When O interstitial near the amorphous Al2O3/amorphous InGa3Zn2O8 interface (6.4 Å into the amorphous InGa3Zn2O8 from interface 2, bonded to 1 O at charge +2, bonded to 1 Ga + 2 In + 1 Zn at charge -2) is calculated with TASK (remark: one site in one model; the glass itself may hold the carrier; the defect moves or rebonds away from this site; the same calculation in HSE06 missed its lab check), the transition level above valence band of amorphous InGa3Zn2O8 (+1/0) is 0.28 eV and the transition level above valence band of amorphous InGa3Zn2O8 (0/-2) is 0.54 eV.
When an O vacancy with added N near the interface of amorphous HfO2 on amorphous InGa3Zn2O8 (0.1 Å into the amorphous HfO2 from interface 2) is calculated with HSE06 (remark: one site in one model; a metastable level; the glass itself may hold the carrier; includes a wider rearrangement of the stack; this method missed its lab check), the transition level above valence band of amorphous InGa3Zn2O8 (+3/+2) is 1.98 eV and the transition level above valence band of amorphous InGa3Zn2O8 (+2/+1) is 1.91 eV.